Task: estimate the RPBE result for NiSc₄Te (001) (space group P2₁/m, no. 11) (slab: large).
Answer: E_ad of H using RPBE -0.95 eV, E_ad of S using RPBE -3.62 eV and DFT-RPBE ΔΔE_ads(H − S) 2.67 eV